DFT results

monoclinic AsPTe$_3$ (C2/m) / optB86b-vdW (remark: doubtful: the gap is so narrow that the bands may be inverted) / CBM effective mass 0.11 m_e
B2PSb (P3m1), (11-20) surface, 6.9 Å film / HSE03 / calculated minimum direct energy gap 1.356 eV
rhombohedral Si$_3$C (R3m), (11$\bar{2}$0) facet, 5.1-Å-thick slab / DFT (PBE) / nearest-neighbor distance averaged over all atoms 1.985 Å / film thickness measured between the outermost atomic centers 4.548 Å / shortest interatomic contact 1.812 Å
Si2GeSn (Cm) / r2SCAN meta-GGA / lattice constant a 15.21 Å / unit cell dimension b 4.053 Å / lattice parameter c 7.052 Å / density 4.269 g/cm3 / nearest-neighbor distance averaged over all atoms 2.432 Å / conventional unit cell angle β 117.6 deg
monoclinic RuIr (C2/m), (100) facet, 8.8-Å-thick slab / revPBE / E$_{vac}$ − E$_F$ 5.30 eV
alpha-cristobalite SiO$_2$, (001) facet, 8.6-Å-thick slab / r2SCAN meta-GGA / EA 3.88 eV [experiment: SiO2 (phase not stated): electron affinity = 0.9 eV]
orthorhombic Cd$_3$F$_2$Br$_3$Cl (Fmm2) / DFT (PBE) / volume 30.5 Å³ per atom
tetragonal MoGeSi (I4mm) / DFT (PBEsol) / elastic stiffness coefficient c$_{33}$ 433.0 GPa / elastic stiffness coefficient c$_{44}$ 182.0 GPa
rhombohedral TlSbPBr (R3m), V$_\text{Sb}^{×}$ defect, 28 atoms per supercell / DFT (PBE) / DOS within ~0.4 eV of E$_F$ 0.240 states/eV per atom
MoW3S8 (R3m) / PBE+D3(BJ) / volume 17.3 Å³ per atom
InGa2Se2S (Cm), sheet, 1 layer / PBE0@PBE (remark: doubtful) / E$_{vac}$ − E$_{VBM}$ 6.71 eV
monoclinic W$_2$GeSi$_3$ (Pm), V$_\text{W}^{×}$ defect (next to 1 Ge and 9 Si), 24-atom cell, chemical potentials of the pure elements / r2SCAN+rVV10 (remark: doubtful: it includes the strain energy of another functional's geometry) / energy of formation 3.27 eV
monoclinic Sc$_2$GaAlS$_6$ (Cm) / PET-MAD-S 1.6 (machine-learned potential) / isotropic shear modulus μ (Hill approximation) 25.15 GPa / E$_{VRH}$ 63.40 GPa / Γ-point frequency of the computational cell's topmost phonon branch 450.9 cm⁻¹
orthorhombic GaAl$_2$PAs$_2$ (Imm2), (010) facet, 12.0-Å-thick slab / HSE06@PBE / calculated band gap E$_g$ 1.80 eV
trigonal SrCd$_2$P$_2$ (P$\bar{3}$m1) / PW91 (remark: doubtful: it includes the strain energy of another functional's geometry) / formation energy -0.67 eV/atom
cubic Na$_3$SbO$_3$ (I$\bar{4}$3m), Li$_\text{i}^{×}$ defect, 28 atoms per supercell / RPBE / net μ$_{spin}$ per cell 0.999 μB / maximum local spin moment 0.027 μB
monoclinic Ga$_3$AlN$_4$ (Cm), (010) facet, 4.8-Å-thick slab / DFT (PBE) / E$_{vac}$ − E$_{VBM}$ 5.51 eV
cubic Cu$_4$OS (P$\bar{4}$3m) / PBE+U / harmonic mean of the directional hole effective masses 0.636 m_e / elastic stiffness coefficient c$_{11}$ 73.28 GPa / elastic stiffness coefficient c$_{12}$ 68.87 GPa / elastic stiffness coefficient c$_{44}$ -0.13 GPa
hexagonal ReFe$_3$ (P6$_3$/mmc), Cd$_\text{Re}$ defect, 16.7% Cd doping / DFT (PBEsol) / lattice constant a 5.059 Å / lattice parameter c 4.032 Å / ⟨d⟩ from the doped site to its 12 NNs 2.578 Å / ΔV$_{atom}$/V$_{atom}$ 1.995 %
orthorhombic InGaAlP$_3$ (Imm2), (010) facet, 4.0-Å-thick slab / HSE06@PBE / calculated band gap E$_g$ 2.46 eV
rhombohedral KYF$_4$ (R$\bar{3}$m), (11$\bar{2}$0) facet, 4.0-Å-thick slab / DFT (PBE) / nearest-neighbor distance averaged over all atoms 2.231 Å / film thickness measured between the outermost atomic centers 2.599 Å / shortest interatomic contact 2.133 Å
tetragonal K$_5$BaSrSb$_3$ (I$\bar{4}$m2) / DFT-LDA (remark: doubtful: it includes the strain energy of another functional's geometry) / energy relative to the composition-weighted average of K$_5$Sr$_2$Sb$_3$ and K$_5$Ba$_2$Sb$_3$ in their I4/mmm forms 4.563 meV/atom
MnZnF2Cl2 (Cmmm), (100) surface, 10.2 Å film / PET-OMat-S (machine-learned potential) / surface energy per unit area 0.22 J m⁻²
rhombohedral ScSbSeTe$_2$ (R3m) / rVV10 / formation energy -0.68 eV/atom
Al2In2GaP3As2 (Pm) / MACE-MPA-0 (machine-learned potential) / volume 24.1 Å³ per atom
FeSe2 (Pa-3), (001) surface, 5.7 Å film / DFT (PBEsol) (remark: doubtful) / surface energy per unit area 1.06 J m⁻²
orthorhombic MgZn$_2$SeTe$_2$ (Imm2), (010) facet, 4.3-Å-thick slab / HSE06@PBE / calculated minimum direct energy gap 2.620 eV
CdZn3O4 (P3m1), (11-20) surface, 8.4 Å film / DFT (PBE) / E$_{vac}$ − E$_{VBM}$ 5.86 eV
alpha-Ca, (110) facet, 17.4-Å-thick slab / r2SCAN meta-GGA (remark: doubtful: it includes the strain energy of another functional's geometry) / surface energy per unit area 0.59 J m⁻²
monoclinic Pb$_2$Zr$_2$Se$_5$S (Pm) / rev-vdW-DF2 / energy relative to the composition-weighted average of PbZrS$_3$ and PbZrSe$_3$ in their R3m forms -6.210 meV/atom
corundum-type V$_2$O$_3$ (R$\bar{3}$c), (0001) facet, 9.6-Å-thick slab / DFT (PBE) / surface energy per unit area 1.43 J m⁻²
orthorhombic AlGa$_2$As$_3$ (Cmc2$_1$), (010) facet, 6.9-Å-thick slab / r2SCAN meta-GGA / E$_{vac}$ − E$_{VBM}$ 5.36 eV